Relaxed structures from a DFT study of interstitial O at the Si core of the basal 90° Shockley partial in SiC (P63mc)

They can include metastable forms and reference structures, such as a clean host or a free molecule. Learned potentials proposed many of the starting structures, and made any amorphous part.

The defect in the dipole's cell (C448OSi448), relaxed in r2SCAN:
897
Lattice="19.5304 -20.1947 -1.4829 17.7455 20.1947 1.5496 0 0 12.3107" pbc="T T T"
C 7.015 -2.981 -0.085
Si 5.338 -2.253 -0.102
C 19.112 -17.967 -0.02
Si 20.906 -17.341 -0.027
C 15.693 -15.424 0
C 20.986 -15.446 -0.006
Si 17.465 -14.799 0.001
Si 22.777 -14.82 -0.002
C 17.501 -12.905 0.017
C 22.816 -12.914 0.021
Si 15.737 -12.277 0.021
Si 21.044 -12.278 0.021
Si 26.388 -12.309 0.043
C 10.427 -10.424 0.027
C 15.737 -10.397 0.036
C 21.056 -10.381 0.036
C 26.401 -10.391 0.048
Si 13.963 -9.784 0.036
Si 19.276 -9.753 0.039
Si 24.624 -9.736 0.043
C 8.649 -7.957 0.006
Si 10.422 -7.363 0.038
C 31.839 -5.331 0.041
Si 6.939 -4.854 -0.033
Si 28.206 -4.58 0.036
C 33.774 -2.822 0.012
C 28.21 -2.604 0.011
Si 32.015 -2.16 0.007
C 13.943 -7.905 0.051
C 19.258 -7.855 0.054
C 24.625 -7.815 0.054
C 29.987 -7.839 0.058
Si 15.698 -7.26 0.058
Si 21.032 -7.216 0.057
Si 26.409 -7.163 0.053
C 10.414 -5.513 0.06
C 15.646 -5.376 0.079
C 20.982 -5.322 0.071
C 26.4 -5.233 0.06
Si 12.14 -4.824 0.081
Si 17.394 -4.725 0.08
Si 22.757 -4.668 0.069
C 12.082 -2.938 0.126
C 17.272 -2.833 0.099
C 22.647 -2.77 0.077
Si 15.474 -2.219 0.114
Si 20.797 -2.176 0.091
Si 26.25 -2.063 0.1
C 15.234 -0.334 0.141
C 20.533 -0.297 0.126
Si 18.732 0.33 0.117
Si 24.036 0.393 0.112
Si 10.319 -2.41 0.152
C 25.847 -0.219 0.192
Si 13.411 0.278 0.191
C 9.891 -0.576 0.447
C 8.306 -0.559 1.099
C 4.444 -2.875 1.449
Si 7.892 -2.393 1.44
C 2.936 -0.315 1.419
C 29.676 -0.199 1.388
Si 4.762 0.295 1.368
C 4.938 2.187 1.432
Si 6.775 2.77 1.438
Si 18.25 -17.331 1.522
C 23.657 -15.466 1.533
C 18.33 -15.439 1.537
Si 14.831 -14.781 1.541
Si 20.112 -14.807 1.537
Si 7.769 -7.354 1.538
C 7.783 -5.498 1.52
C 31.027 -2.766 1.547
Si 2.722 -2.212 1.455
Si 34.695 -2.188 1.544
Si 29.238 -2.054 1.523
C 34.91 -0.293 1.525
Si 36.702 0.335 1.521
Si 31.454 0.38 1.477
C 31.601 2.272 1.531
Si 33.371 2.881 1.535
Si 28.168 3.018 1.546
C 6.817 4.679 1.493
C 12.209 9.774 1.55
Si 10.434 10.432 1.545
Si 15.776 10.408 1.55
C 15.806 12.309 1.532
C 21.103 12.286 1.534
Si 17.59 12.933 1.529
Si 22.875 12.888 1.535
Si 12.255 12.964 1.534
C 17.655 14.825 1.51
C 22.913 14.764 1.512
Si 14.122 15.477 1.513
Si 19.444 15.453 1.503
C 19.566 17.35 1.474
Si 17.825 17.996 1.479
C 14.855 -12.898 1.557
C 20.153 -12.907 1.556
C 25.488 -12.94 1.575
Si 13.089 -12.279 1.56
Si 18.384 -12.279 1.559
Si 23.714 -12.287 1.565
C 13.087 -10.413 1.573
C 18.391 -10.39 1.575
C 23.728 -10.379 1.579
Si 11.312 -9.816 1.57
Si 16.615 -9.765 1.578
Si 21.946 -9.744 1.579
Si 27.294 -9.741 1.589
C 11.303 -7.953 1.578
C 16.592 -7.875 1.594
C 21.935 -7.839 1.593
C 27.303 -7.809 1.592
Si 13.055 -7.304 1.592
Si 18.356 -7.239 1.597
Si 23.714 -7.195 1.595
Si 29.091 -7.172 1.588
C 13.02 -5.43 1.616
C 18.3 -5.351 1.613
C 23.676 -5.295 1.607
C 29.111 -5.238 1.58
Si 9.545 -4.921 1.6
Si 14.752 -4.755 1.622
Si 20.06 -4.707 1.614
Si 30.945 -4.666 1.57
Si 25.459 -4.632 1.612
C 19.936 -2.815 1.628
C 25.365 -2.732 1.637
Si 18.12 -2.199 1.636
Si 23.498 -2.139 1.631
Si 21.404 0.35 1.648
C 10.499 2.084 1.644
C 15.916 2.204 1.64
C 21.229 2.24 1.625
C 26.425 2.385 1.629
Si 12.289 2.77 1.641
Si 17.675 2.844 1.628
Si 22.97 2.885 1.625
C 12.226 4.673 1.599
C 17.596 4.732 1.603
C 22.906 4.769 1.602
C 28.174 4.865 1.557
Si 8.622 5.289 1.558
Si 14.008 5.333 1.596
Si 19.359 5.375 1.6
Si 24.654 5.427 1.594
Si 29.946 5.446 1.554
C 8.634 7.221 1.552
C 13.986 7.24 1.574
C 19.329 7.266 1.579
C 24.637 7.298 1.578
C 29.952 7.314 1.568
Si 12.2 7.863 1.566
Si 17.55 7.885 1.574
Si 22.863 7.9 1.579
Si 28.176 7.913 1.57
C 17.549 9.774 1.555
C 22.856 9.77 1.562
Si 21.088 10.401 1.555
Si 26.397 10.375 1.567
C 9.558 -3.091 1.663
C 14.647 -2.862 1.651
Si 12.863 -2.263 1.674
C 17.89 -0.315 1.652
C 23.222 -0.26 1.659
Si 16.081 0.31 1.67
C 12.562 -0.38 1.755
Si 26.627 0.538 1.827
Si 10.695 0.184 1.886
Si 7.49 0.207 2.747
Si 28.836 0.538 2.85
C 5.622 -0.358 2.877
Si 6.939 -4.854 3.045
C 7.015 -2.981 2.993
Si 5.338 -2.253 2.976
C 32.258 -0.268 3.03
Si 2.081 0.324 2.969
C 7.681 2.106 2.967
C 2.244 2.217 2.99
Si 4.057 2.83 2.98
Si 5.929 5.337 3.034
C 20.297 14.809 3.047
Si 22.077 15.423 3.042
Si 16.793 15.464 3.047
C 16.917 17.361 3.026
C 19.106 -17.968 3.057
Si 20.903 -17.342 3.051
C 15.685 -15.429 3.078
C 20.984 -15.447 3.072
Si 17.46 -14.802 3.079
Si 22.776 -14.821 3.076
C 17.499 -12.907 3.095
C 22.816 -12.914 3.099
Si 15.734 -12.28 3.099
Si 21.043 -12.28 3.099
Si 26.388 -12.309 3.121
C 10.427 -10.427 3.107
C 15.736 -10.4 3.114
C 21.055 -10.383 3.115
C 26.401 -10.389 3.125
Si 13.962 -9.786 3.115
Si 19.275 -9.755 3.117
Si 24.622 -9.738 3.122
C 8.649 -7.958 3.084
C 13.943 -7.907 3.13
C 19.255 -7.858 3.133
C 24.621 -7.82 3.133
C 29.981 -7.827 3.128
Si 10.422 -7.363 3.116
Si 15.698 -7.261 3.136
Si 21.028 -7.222 3.135
Si 26.407 -7.169 3.135
C 10.414 -5.513 3.138
C 20.975 -5.331 3.15
C 31.829 -5.322 3.111
C 26.394 -5.248 3.145
Si 28.193 -4.575 3.114
C 33.755 -2.815 3.084
C 28.183 -2.602 3.088
Si 31.988 -2.155 3.076
Si 34.052 0.347 3.054
C 34.212 2.238 3.072
C 29 2.386 3.071
Si 9.537 2.693 3.136
Si 30.765 2.935 3.071
C 9.521 4.627 3.115
C 14.92 4.712 3.14
C 20.258 4.747 3.138
C 25.536 4.827 3.136
C 30.808 4.809 3.089
Si 11.312 5.298 3.128
Si 16.692 5.359 3.135
Si 22.015 5.39 3.135
Si 27.293 5.458 3.105
C 11.306 7.22 3.107
C 16.662 7.256 3.115
C 21.987 7.274 3.118
C 27.29 7.318 3.109
Si 9.527 7.866 3.092
Si 14.878 7.874 3.11
Si 20.212 7.89 3.114
Si 25.515 7.907 3.116
C 9.537 9.788 3.082
C 14.883 9.772 3.092
C 20.206 9.772 3.096
C 25.509 9.768 3.107
Si 13.107 10.413 3.087
Si 18.437 10.407 3.091
Si 23.738 10.387 3.098
C 13.137 12.322 3.074
C 18.462 12.301 3.071
C 23.742 12.259 3.079
Si 14.929 12.941 3.069
Si 20.238 12.92 3.069
C 14.993 14.836 3.054
C 15.646 -5.377 3.156
Si 12.14 -4.824 3.159
Si 17.394 -4.727 3.157
Si 22.745 -4.681 3.151
C 12.082 -2.938 3.204
C 17.273 -2.835 3.174
C 22.623 -2.786 3.166
Si 10.319 -2.41 3.23
Si 15.474 -2.219 3.19
Si 20.789 -2.18 3.168
Si 26.231 -2.069 3.188
C 15.229 -0.335 3.214
C 20.55 -0.297 3.173
Si 18.741 0.328 3.179
Si 24.03 0.379 3.225
C 13.227 2.17 3.191
C 18.582 2.222 3.165
C 23.849 2.269 3.17
Si 14.997 2.821 3.172
Si 20.332 2.861 3.158
Si 25.559 2.965 3.167
C 25.829 -0.214 3.338
Si 13.408 0.277 3.266
C 9.892 -0.576 3.524
C 8.307 -0.559 4.177
C 29.612 -0.201 4.44
Si 4.763 0.295 4.446
C 4.445 -2.875 4.527
Si 7.892 -2.393 4.518
Si 2.723 -2.212 4.533
C 2.939 -0.316 4.497
Si 31.407 0.379 4.543
C 4.938 2.187 4.51
Si 6.775 2.77 4.516
C 18.02 19.893 4.54
Si 18.244 -17.333 4.598
C 23.656 -15.466 4.61
C 18.326 -15.441 4.614
Si 14.824 -14.787 4.62
Si 20.109 -14.808 4.615
C 14.852 -12.903 4.635
C 20.152 -12.908 4.635
Si 13.085 -12.287 4.639
Si 18.382 -12.281 4.637
Si 23.713 -12.287 4.643
Si 11.312 -9.817 4.648
Si 7.77 -7.354 4.616
C 7.783 -5.498 4.598
Si 30.939 -4.666 4.645
C 31.014 -2.765 4.621
Si 34.686 -2.187 4.616
Si 29.219 -2.059 4.597
C 34.888 -0.293 4.597
Si 36.691 0.334 4.596
C 31.581 2.267 4.605
Si 33.357 2.877 4.61
Si 28.154 3.005 4.628
C 6.817 4.679 4.571
C 28.169 4.853 4.636
Si 8.622 5.289 4.636
Si 29.941 5.438 4.633
C 8.633 7.221 4.63
C 29.95 7.308 4.646
Si 12.199 7.864 4.644
C 12.207 9.776 4.627
C 17.549 9.774 4.632
C 22.856 9.769 4.638
Si 10.431 10.437 4.619
Si 15.777 10.408 4.627
Si 21.089 10.4 4.632
Si 26.397 10.373 4.645
C 15.807 12.308 4.61
C 21.103 12.285 4.612
Si 17.591 12.933 4.607
Si 22.875 12.887 4.613
Si 12.251 12.97 4.608
C 17.656 14.824 4.588
C 22.914 14.763 4.59
Si 14.115 15.482 4.587
Si 19.445 15.453 4.582
C 19.567 17.35 4.552
Si 17.826 17.997 4.558
C 25.488 -12.94 4.652
C 13.086 -10.418 4.651
C 18.391 -10.391 4.654
C 23.728 -10.38 4.657
Si 16.614 -9.767 4.656
Si 21.946 -9.745 4.658
Si 27.294 -9.742 4.668
C 11.303 -7.954 4.655
C 16.591 -7.876 4.672
C 21.934 -7.841 4.672
C 27.302 -7.812 4.672
Si 13.055 -7.304 4.67
Si 18.356 -7.239 4.675
Si 23.713 -7.198 4.675
Si 29.089 -7.173 4.664
C 13.02 -5.429 4.694
C 18.299 -5.351 4.693
C 23.672 -5.298 4.689
C 29.106 -5.239 4.653
Si 9.545 -4.921 4.678
Si 14.753 -4.755 4.7
Si 20.058 -4.707 4.692
Si 25.455 -4.638 4.694
C 9.559 -3.091 4.741
C 14.648 -2.861 4.728
C 19.931 -2.816 4.706
C 25.351 -2.74 4.722
Si 18.116 -2.197 4.712
Si 23.481 -2.145 4.713
C 17.877 -0.314 4.711
C 23.168 -0.269 4.733
Si 16.075 0.31 4.738
Si 21.369 0.349 4.713
C 10.499 2.084 4.721
C 15.913 2.204 4.713
C 21.219 2.241 4.7
C 26.41 2.385 4.717
Si 12.29 2.769 4.718
Si 17.671 2.845 4.697
Si 22.958 2.889 4.699
C 12.226 4.673 4.676
C 17.595 4.733 4.676
C 22.902 4.77 4.677
Si 14.008 5.333 4.674
Si 19.358 5.376 4.67
Si 24.652 5.425 4.674
C 13.986 7.24 4.652
C 19.329 7.266 4.653
C 24.636 7.295 4.658
Si 17.55 7.885 4.65
Si 22.863 7.899 4.653
Si 28.175 7.907 4.651
Si 12.863 -2.262 4.752
C 12.564 -0.38 4.833
Si 10.696 0.184 4.964
Si 26.583 0.541 4.955
Si 7.491 0.207 5.825
Si 28.794 0.522 5.939
C 5.622 -0.359 5.955
Si 2.08 0.324 6.044
C 7.681 2.106 6.045
C 19.106 -17.969 6.132
Si 20.903 -17.342 6.127
C 20.984 -15.447 6.149
Si 6.939 -4.855 6.122
C 7.015 -2.981 6.07
Si 5.339 -2.253 6.053
Si 31.986 -2.16 6.148
C 32.222 -0.269 6.102
Si 34.032 0.346 6.129
C 2.244 2.216 6.066
C 34.202 2.236 6.147
Si 4.056 2.83 6.057
Si 30.752 2.925 6.15
Si 5.929 5.337 6.111
C 13.136 12.324 6.146
C 18.462 12.302 6.149
Si 14.928 12.943 6.144
Si 20.238 12.92 6.147
C 14.99 14.838 6.128
C 20.297 14.808 6.125
Si 22.077 15.423 6.12
Si 16.791 15.465 6.122
C 16.91 17.363 6.1
C 15.683 -15.433 6.155
Si 17.459 -14.803 6.157
Si 22.776 -14.821 6.153
C 17.497 -12.909 6.173
C 22.816 -12.914 6.177
Si 15.732 -12.283 6.177
Si 21.043 -12.279 6.177
Si 26.388 -12.31 6.198
C 10.427 -10.43 6.184
C 15.736 -10.402 6.191
C 21.056 -10.382 6.194
C 26.401 -10.392 6.202
Si 13.962 -9.787 6.192
Si 19.276 -9.754 6.195
Si 24.623 -9.737 6.2
C 8.65 -7.959 6.161
C 13.943 -7.906 6.207
C 19.257 -7.856 6.211
C 24.623 -7.818 6.211
C 29.986 -7.84 6.197
Si 10.422 -7.363 6.193
Si 15.698 -7.26 6.213
Si 21.03 -7.218 6.214
Si 26.407 -7.168 6.216
C 10.414 -5.513 6.215
C 15.646 -5.376 6.234
C 20.978 -5.324 6.23
C 31.832 -5.326 6.182
C 26.395 -5.243 6.228
Si 12.14 -4.823 6.236
Si 17.394 -4.724 6.235
Si 22.751 -4.673 6.235
Si 28.195 -4.584 6.193
C 33.755 -2.814 6.157
C 28.183 -2.608 6.17
Si 20.781 -2.173 6.247
C 20.482 -0.297 6.222
Si 18.706 0.33 6.242
C 18.565 2.224 6.237
C 28.989 2.365 6.15
Si 9.537 2.693 6.213
Si 14.999 2.82 6.249
Si 20.311 2.869 6.226
C 9.522 4.627 6.193
C 14.922 4.712 6.218
C 20.25 4.753 6.211
C 25.529 4.817 6.222
C 30.801 4.799 6.168
Si 11.313 5.297 6.206
Si 16.694 5.358 6.212
Si 22.005 5.403 6.204
Si 27.292 5.436 6.19
C 11.306 7.22 6.184
C 16.664 7.256 6.192
C 21.983 7.282 6.191
C 27.29 7.303 6.191
Si 9.528 7.866 6.168
Si 14.879 7.874 6.188
Si 20.209 7.893 6.19
Si 25.516 7.902 6.195
C 9.537 9.787 6.156
C 14.882 9.772 6.169
C 20.205 9.774 6.173
C 25.511 9.764 6.185
Si 13.107 10.414 6.162
Si 18.437 10.408 6.168
Si 23.738 10.384 6.176
C 23.742 12.257 6.157
C 12.083 -2.938 6.282
C 17.273 -2.831 6.253
C 22.631 -2.778 6.259
Si 10.32 -2.41 6.308
Si 15.474 -2.218 6.268
Si 26.216 -2.069 6.267
C 15.235 -0.333 6.292
Si 13.411 0.278 6.344
Si 23.932 0.385 6.292
C 13.228 2.17 6.269
C 23.82 2.28 6.253
Si 25.541 2.955 6.253
C 25.73 -0.224 6.413
C 9.892 -0.576 6.603
C 8.307 -0.559 7.255
Si 4.762 0.295 7.523
C 4.444 -2.875 7.604
Si 7.892 -2.393 7.596
Si 2.722 -2.212 7.61
C 2.937 -0.316 7.573
C 29.545 -0.212 7.554
Si 31.387 0.378 7.628
C 4.938 2.187 7.587
Si 6.775 2.77 7.593
C 6.817 4.679 7.648
C 19.565 17.35 7.629
Si 17.823 17.996 7.633
C 18.017 19.893 7.612
Si 18.249 -17.332 7.673
C 23.656 -15.466 7.688
C 18.329 -15.44 7.691
Si 14.824 -14.792 7.698
Si 20.111 -14.807 7.692
C 14.851 -12.906 7.713
C 20.153 -12.907 7.712
C 25.488 -12.94 7.73
Si 13.085 -12.286 7.714
Si 18.384 -12.28 7.714
Si 23.714 -12.287 7.721
C 13.086 -10.417 7.726
C 18.391 -10.389 7.73
C 23.729 -10.379 7.735
Si 11.312 -9.817 7.724
Si 16.615 -9.765 7.732
Si 21.948 -9.741 7.735
Si 27.295 -9.745 7.744
C 11.303 -7.953 7.732
C 16.593 -7.874 7.749
C 21.94 -7.833 7.75
C 27.306 -7.819 7.748
Si 7.769 -7.354 7.693
Si 13.055 -7.304 7.747
Si 29.098 -7.192 7.733
C 7.783 -5.498 7.676
C 29.127 -5.279 7.714
Si 30.95 -4.678 7.719
C 31.039 -2.774 7.691
Si 34.686 -2.188 7.691
Si 29.248 -2.101 7.679
C 34.891 -0.294 7.663
Si 36.692 0.334 7.668
C 31.574 2.262 7.684
Si 28.144 2.933 7.727
Si 33.354 2.873 7.689
C 22.883 4.798 7.745
C 28.16 4.804 7.724
Si 8.622 5.289 7.713
Si 29.93 5.417 7.715
C 8.634 7.221 7.707
C 13.987 7.239 7.729
C 19.33 7.266 7.732
C 24.634 7.296 7.736
C 29.944 7.294 7.725
Si 12.201 7.862 7.721
Si 17.55 7.884 7.729
Si 22.86 7.897 7.731
Si 28.173 7.904 7.728
C 12.209 9.773 7.703
C 17.549 9.774 7.71
C 22.855 9.768 7.716
Si 10.434 10.432 7.693
Si 15.776 10.408 7.705
Si 21.088 10.4 7.71
Si 26.397 10.372 7.723
C 15.806 12.309 7.686
C 21.103 12.285 7.69
Si 17.59 12.933 7.684
Si 22.875 12.886 7.691
Si 12.253 12.967 7.681
C 17.654 14.825 7.664
C 22.914 14.763 7.667
Si 14.115 15.481 7.662
Si 19.444 15.453 7.658
Si 18.357 -7.237 7.752
Si 23.722 -7.187 7.753
C 13.021 -5.429 7.771
C 18.3 -5.348 7.77
C 23.691 -5.277 7.77
Si 9.545 -4.921 7.755
Si 14.753 -4.754 7.778
Si 20.059 -4.701 7.772
Si 25.483 -4.607 7.788
C 9.559 -3.091 7.818
C 14.648 -2.86 7.806
C 19.93 -2.806 7.788
C 25.423 -2.681 7.849
Si 12.864 -2.262 7.83
Si 18.115 -2.193 7.792
Si 23.485 -2.105 7.811
C 17.885 -0.308 7.802
C 22.997 -0.25 7.763
Si 16.078 0.312 7.823
Si 21.267 0.356 7.755
C 10.5 2.084 7.799
C 15.913 2.205 7.793
C 21.181 2.252 7.768
C 26.387 2.318 7.805
Si 12.291 2.769 7.796
Si 17.671 2.845 7.778
Si 22.909 2.933 7.76
C 12.227 4.672 7.754
C 17.596 4.733 7.756
Si 14.01 5.333 7.752
Si 19.359 5.376 7.75
Si 24.643 5.426 7.753
C 12.566 -0.379 7.911
Si 10.697 0.184 8.042
Si 26.254 0.486 8.066
Si 7.491 0.207 8.902
C 5.622 -0.358 9.033
C 7.015 -2.981 9.147
Si 5.338 -2.253 9.13
O 25.089 0.028 9.129
Si 2.079 0.324 9.12
C 7.681 2.106 9.122
C 2.243 2.216 9.143
Si 4.056 2.83 9.134
C 19.109 -17.967 9.21
Si 20.905 -17.341 9.205
C 15.693 -15.426 9.233
C 20.985 -15.446 9.227
Si 17.465 -14.799 9.233
Si 22.777 -14.82 9.23
C 17.5 -12.905 9.25
C 8.649 -7.957 9.239
Si 6.939 -4.854 9.2
C 33.763 -2.818 9.237
Si 31.998 -2.164 9.23
C 32.253 -0.271 9.168
Si 34.049 0.345 9.197
Si 28.943 0.402 9.202
C 34.21 2.236 9.222
Si 30.753 2.905 9.238
C 30.798 4.785 9.249
Si 5.929 5.337 9.188
Si 9.529 7.866 9.246
C 9.539 9.787 9.234
C 14.883 9.771 9.246
Si 13.107 10.412 9.24
Si 18.436 10.408 9.246
C 13.135 12.322 9.223
C 18.461 12.302 9.226
C 23.742 12.257 9.235
Si 14.927 12.942 9.222
Si 20.238 12.92 9.224
C 14.99 14.838 9.204
C 20.296 14.809 9.202
Si 22.076 15.423 9.197
Si 16.79 15.465 9.2
C 16.911 17.363 9.177
C 22.816 -12.914 9.254
Si 15.735 -12.279 9.252
Si 21.044 -12.277 9.254
Si 26.389 -12.309 9.276
C 10.427 -10.427 9.259
C 15.737 -10.399 9.267
C 21.057 -10.379 9.27
C 26.402 -10.391 9.281
Si 13.963 -9.786 9.268
Si 19.277 -9.752 9.272
Si 24.624 -9.736 9.277
C 13.943 -7.905 9.283
C 19.259 -7.854 9.288
C 24.627 -7.817 9.288
C 29.985 -7.837 9.282
Si 10.422 -7.363 9.27
Si 15.699 -7.26 9.29
Si 21.032 -7.214 9.291
Si 26.415 -7.172 9.291
C 10.414 -5.513 9.293
C 15.647 -5.375 9.312
C 20.981 -5.32 9.306
C 26.425 -5.254 9.3
C 31.835 -5.331 9.263
Si 12.14 -4.823 9.314
Si 17.394 -4.723 9.313
Si 22.752 -4.664 9.309
Si 28.26 -4.651 9.272
C 17.273 -2.83 9.332
C 22.622 -2.77 9.329
C 28.346 -2.769 9.254
Si 15.475 -2.217 9.347
Si 20.783 -2.165 9.328
Si 26.561 -2.066 9.34
C 20.512 -0.282 9.344
Si 18.718 0.333 9.345
Si 23.607 0.532 9.315
C 13.229 2.171 9.347
C 18.567 2.225 9.324
C 28.992 2.295 9.252
C 23.739 2.367 9.32
Si 9.537 2.693 9.291
Si 15 2.821 9.329
Si 20.312 2.869 9.317
Si 25.521 2.941 9.341
C 9.522 4.627 9.27
C 14.922 4.712 9.297
C 20.251 4.752 9.296
C 25.521 4.808 9.295
Si 11.313 5.297 9.284
Si 16.695 5.358 9.292
Si 22.004 5.402 9.294
Si 27.285 5.438 9.261
C 11.307 7.219 9.262
C 16.664 7.255 9.271
C 21.983 7.281 9.275
C 27.286 7.304 9.263
Si 14.879 7.873 9.266
Si 20.209 7.893 9.27
Si 25.514 7.905 9.271
C 20.204 9.774 9.252
C 25.51 9.766 9.262
Si 23.738 10.384 9.254
C 12.083 -2.938 9.359
Si 10.32 -2.41 9.385
C 15.236 -0.333 9.374
C 27.28 -0.259 9.417
Si 13.412 0.278 9.423
C 9.892 -0.576 9.68
C 8.307 -0.559 10.332
Si 4.761 0.295 10.6
C 4.444 -2.875 10.682
Si 7.892 -2.393 10.673
Si 2.721 -2.212 10.687
C 2.936 -0.316 10.65
C 34.897 -0.293 10.743
C 29.781 -0.239 10.706
Si 36.696 0.334 10.745
Si 31.502 0.371 10.744
C 4.938 2.187 10.664
Si 6.775 2.77 10.671
C 6.817 4.679 10.726
C 17.654 14.825 10.742
C 22.913 14.763 10.745
Si 14.118 15.479 10.742
Si 19.443 15.453 10.736
C 19.565 17.35 10.706
Si 17.823 17.996 10.71
C 18.016 19.893 10.687
Si 18.255 -17.329 10.754
C 23.657 -15.466 10.765
C 18.332 -15.437 10.769
Si 14.838 -14.774 10.774
Si 20.113 -14.806 10.77
C 14.859 -12.894 10.79
C 20.154 -12.906 10.789
C 25.488 -12.94 10.808
Si 13.09 -12.279 10.791
Si 18.385 -12.278 10.792
Si 23.714 -12.286 10.798
C 13.087 -10.412 10.804
C 18.392 -10.388 10.808
C 23.729 -10.378 10.812
Si 11.312 -9.815 10.801
Si 16.615 -9.764 10.81
Si 21.949 -9.74 10.812
Si 27.295 -9.744 10.824
C 11.303 -7.952 10.81
C 16.592 -7.874 10.826
C 21.941 -7.831 10.826
C 27.308 -7.818 10.829
Si 7.769 -7.354 10.771
Si 13.055 -7.303 10.824
Si 18.357 -7.237 10.829
Si 23.724 -7.184 10.828
Si 29.1 -7.191 10.83
C 7.783 -5.498 10.753
C 13.02 -5.429 10.849
C 18.3 -5.348 10.847
C 23.695 -5.273 10.838
C 29.134 -5.278 10.829
Si 9.545 -4.921 10.833
Si 20.06 -4.701 10.848
Si 30.962 -4.686 10.809
Si 25.487 -4.597 10.825
C 31.071 -2.793 10.794
C 25.435 -2.658 10.82
Si 34.691 -2.189 10.773
Si 23.515 -2.105 10.839
Si 29.303 -2.096 10.777
C 31.607 2.266 10.768
Si 33.373 2.881 10.767
Si 28.166 2.995 10.79
C 12.227 4.672 10.832
C 17.597 4.733 10.836
C 22.888 4.798 10.848
C 28.172 4.847 10.789
Si 8.622 5.289 10.791
Si 14.01 5.333 10.83
Si 19.36 5.376 10.834
Si 24.647 5.429 10.832
Si 29.942 5.436 10.79
C 8.634 7.221 10.785
C 13.987 7.239 10.807
C 19.33 7.267 10.813
C 24.635 7.298 10.812
C 29.949 7.307 10.801
Si 12.201 7.863 10.799
Si 17.55 7.885 10.807
Si 22.861 7.899 10.812
Si 28.175 7.908 10.802
C 12.209 9.774 10.781
C 17.549 9.774 10.788
C 22.855 9.769 10.795
Si 10.434 10.432 10.774
Si 15.776 10.408 10.782
Si 21.087 10.401 10.788
Si 26.397 10.374 10.8
C 15.805 12.309 10.764
C 21.102 12.286 10.767
Si 17.589 12.933 10.761
Si 22.875 12.887 10.768
Si 12.253 12.964 10.761
Si 14.753 -4.754 10.855
C 9.559 -3.091 10.896
C 14.648 -2.861 10.884
C 19.932 -2.808 10.865
Si 12.863 -2.262 10.908
Si 18.117 -2.195 10.873
C 17.888 -0.31 10.89
C 23.128 -0.238 10.905
Si 16.08 0.311 10.905
Si 21.333 0.357 10.907
C 10.5 2.084 10.877
C 15.914 2.205 10.874
C 21.198 2.25 10.868
C 26.422 2.349 10.865
Si 12.29 2.769 10.874
Si 17.673 2.845 10.863
Si 22.922 2.932 10.879
C 12.565 -0.379 10.989
Si 10.696 0.184 11.12
Si 26.822 0.536 11.101
Si 7.49 0.207 11.98
C 5.621 -0.358 12.11
Si 28.922 0.558 12.149
Si 2.08 0.324 12.199
C 7.681 2.106 12.2
C 2.244 2.217 12.221
Si 4.056 2.831 12.212
C 32.31 -0.275 12.281
Si 34.079 0.346 12.295
C 34.221 2.239 12.305
C 29.04 2.415 12.316
Si 30.789 2.951 12.31
C 9.521 4.627 12.348
C 30.821 4.821 12.323
Si 5.929 5.337 12.266
Si 27.294 5.455 12.335
C 11.307 7.22 12.34
C 16.664 7.256 12.349
C 27.29 7.317 12.34
Si 9.529 7.866 12.325
Si 14.879 7.874 12.344
Si 20.209 7.893 12.349
Si 25.516 7.908 12.348
C 9.539 9.787 12.314
C 14.883 9.772 12.325
C 20.204 9.774 12.33
C 25.51 9.769 12.34
Si 13.107 10.413 12.319
Si 18.436 10.408 12.324
Si 23.738 10.386 12.331
C 13.135 12.322 12.304
C 18.461 12.302 12.304
C 23.742 12.259 12.312
Si 14.928 12.941 12.301
Si 20.238 12.921 12.302
C 14.991 14.836 12.284
C 20.296 14.809 12.28
Si 22.076 15.423 12.275
Si 16.791 15.465 12.278
C 16.914 17.362 12.256
C 13.229 2.17 12.425
C 18.575 2.223 12.406
C 23.844 2.281 12.392
Si 9.537 2.693 12.368
Si 14.999 2.82 12.408
Si 20.321 2.866 12.404
Si 25.561 2.958 12.397
C 14.922 4.712 12.375
C 20.254 4.751 12.378
C 25.537 4.822 12.366
Si 11.312 5.297 12.361
Si 16.694 5.359 12.37
Si 22.007 5.403 12.381
C 21.983 7.282 12.357
C 18.017 19.894 13.768
